Simulation summary

Compound	Case	Method	Result
the product complex of the gas-phase ligand exchange Ni(acac)2 + AlH(CH3)2 → NiH(acac) + Al(acac)(CH3)2	triplet; acac: acetylacetonate	ωB97X-D3(BJ)	Al-O distance (bond that the reaction forms) 1.85 Å; Al-O Mayer bond order (bond that the reaction forms) 0.60
activated complex through which SiH₃OCH₃ and AlH₃ exchange ligands in the gas phase to form SiH₄ and AlH₂(CH₃O)	singlet reaction channel	ωB97X-D3(BJ)	Al-O distance (forming bond) 1.80 Å; Al-O Mayer bond order (forming bond) 0.69
the gas-phase protolysis Al(OH)2F + H2O → Al(OH)3 + HF	-	ωB97X-D3(BJ)	Al-O distance (new bond in the first product) 1.69 Å; Al-O Mayer bond order (new bond in the first product) 1.23; Hirshfeld charge on the Al in the first product 0.72 e; H-F distance (new bond in the second product) 0.93 Å; H-F Mayer bond order (new bond in the second product) 0.97
gas-phase ligand exchange Al(CH3CH(CH3)O)(CH3)2 + SiCl(CH3)3 → Al(CH3)2Cl + Si(CH3)3(OCH(CH3)2)	-	ωB97X-D3(BJ)	Al-O distance (reacting bond in the first reactant) 1.70 Å; Al-O Mayer bond order (reacting bond in the first reactant) 1.14; Hirshfeld charge on the Al in the first reactant 0.61 e; Si-Cl distance (reacting bond in the second reactant) 2.08 Å; Si-Cl Mayer bond order (reacting bond in the second reactant) 1.09; Hirshfeld charge on the Si in the second reactant 0.39 e